Computed values

formula & symmetry & case & functional & mean distance to the nearest neighbour [Å] & shortest distance from Co to its first shell of neighbours [Å] & longest distance from Co to its first shell of neighbours [Å] \\
\hline
Co3Si & P6_3/mmc & (10-10) biaxial strain, ε_∥ = +3%, ε_⊥ = 0 & DFT-r2SCAN & 2.458 & 2.457 & 2.520 \\